First-principles data

* ordered GeS₀.₅Se₀.₂₅Te₀.₂₅ [R3m, No. 160], (112̄0) surface plane, 9.8 Å film: PBEsol calculated bandgap 0.58 eV
* Sn₄AgNi₂ [R3̄m, No. 166], (101̄1) surface plane, 10.9 Å film: PBEsol electronic DOS in a window of about ±0.2 eV centered on the Fermi energy 0.405 states/eV per atom